Within r²SCAN+rVV10, trigonal CaZn2P2(0001) covered by cubic LuPd(110) (remark: this method failed a lab check: work of separation) is found to have a work per unit area to separate the interface into two free surfaces of 1.80 J m⁻².
ScPd2Ga on a F-terminated diamond(110) substrate was studied in r²SCAN with HSE06 band edges (remark: this method failed its lab check), where its n-type SBH equals 0.33 eV and its p-type SBH equals 4.97 eV.
Within r²SCAN+rVV10 with HSE06 band edges, TaN(10-11) (P-6m2)/orthorhombic PbCl2(001) (remark: this method failed a lab check: a barrier's change between two metals on one substrate) is found to have a p-type SBH of 3.59 eV.
Within r²SCAN+rVV10 with HSE06 band edges, B2 TmTl(110)/orthorhombic La4O4Se3(110) (remark: this method failed a lab check: a barrier's change between two metals on one substrate; 4f levels left out) is found to have an n-type SBH of 0.30 eV and a p-type SBH of 1.93 eV.
Within r²SCAN+rVV10, a Fe(110)/Sr2TiO4(001) stack (remark: the interface didn't stay intact) is found to have a separation between the metal and substrate slabs of 1.31 angstrom.
largely disordered Zn3Pt on amorphous ZrO2 with 2 O/nm² between them was studied in r2SCAN (remark: a learned potential made the glass), where its work function of the separated electrode equals 5.029 eV and its unrelaxed work of separation equals 2.324 J m⁻².
ZrVSi on a 4H-SiC(0001) substrate was studied in r²SCAN with HSE06 band edges (remark: this method failed its lab check), where its n-type SBH equals 1.56 eV and its p-type SBH equals 1.58 eV.
Within r²SCAN+rVV10, the Co(0001)/1L h-BN junction is found to have an unrelaxed work of separation W_sep of 1.161 J m⁻², a sheet-to-surface distance of 2.124 angstrom, a work function Φ of the contact of 5.003 eV and a sheet-induced vacuum level shift of -1.564 eV.